{"formula": "CaAl4Te7", "sg": "Pmn21", "xc": "r²SCAN+rVV10", "elastic modulus c11 [GPa]": 39.4, "elastic modulus c12 [GPa]": 12.4, "elastic modulus c13 [GPa]": 7.1, "elastic modulus c22 [GPa]": 44.8, "elastic modulus c23 [GPa]": 2.2, "elastic modulus c33 [GPa]": 43.6}
{"formula": "Y6RuI10", "sg": "P-1", "xc": "r²SCAN+rVV10", "elastic shear modulus [GPa]": 14.1, "Young's modulus E [GPa]": 34.6, "ν": 0.22, "ρ [g/cm^3]": 5.05, "bulk modulus B [GPa]": 20.6, "universal anisotropic index": 0.38}
{"formula": "C30H22Br8Cd2N4O12", "sg": "P-1", "xc": "r²SCAN+rVV10 shifted to the HSE06 gap", "threshold energy for direct absorption of 1 per micrometer [eV]": 4.55, "computed energy difference ΔE (absorption onset minus band gap) [eV]": 0.12, "threshold energy for direct absorption of 10 per micrometer [eV]": 4.82, "direct optical absorption coefficient α at λ = 589 nm [per μm]": 0.00, "photovoltaic efficiency limit of a 0.5 μm film from direct optical transitions [%]": 0.0}
{"formula": "NaCrHfO4", "sg": "Imma", "xc": "r²SCAN+U", "electric field gradient Vzz at Na [×10²¹ V/m²]": -0.33, "η of the EFG at Na": 0.30, "Na quadrupolar coupling constant CQ (absolute value) [MHz]": 0.823, "frequency of the uppermost Na NQR line [MHz]": 0.418, "electric field gradient Vzz at Cr [×10²¹ V/m²]": -1.66, "η of the EFG at Cr": 0.54}